{"compound": "LaIn3", "space_group": "Pm-3m", "method": "r2SCAN", "shear modulus [GPa]": 29, "Young's modulus [GPa]": 75}
{"compound": "AsNiSc", "space_group": "P6̄2m", "method": "r2SCAN", "shear modulus [GPa]": 70, "Young's modulus [GPa]": 179}
{"compound": "CaGd₂N₂", "space_group": "P4/nmm", "method": "r2SCAN", "shear modulus [GPa]": 58, "Young's modulus [GPa]": 139}
{"compound": "Ag₂AlF₆Li", "space_group": "Fm3̄m", "method": "r2SCAN", "shear modulus [GPa]": 32.4, "Young's modulus [GPa]": 85}
{"compound": "Pd₂V", "space_group": "Immm", "method": "r2SCAN", "shear modulus [GPa]": 78, "Young's modulus [GPa]": 203}
{"compound": "double perovskite barium calcium tungstate", "space_group": "Fm3̄m", "method": "r²SCAN+U", "shear modulus [GPa]": 71, "Young's modulus [GPa]": 179}
{"compound": "cadmium germanium nitride (CdGeN₂)", "space_group": "Pna2₁", "method": "r2SCAN", "shear modulus [GPa]": 75.6, "Young's modulus [GPa]": 196}
{"compound": "RbAl(SO4)2", "space_group": "P-3", "method": "r²SCAN+rVV10", "shear modulus [GPa]": 35, "Young's modulus [GPa]": 79}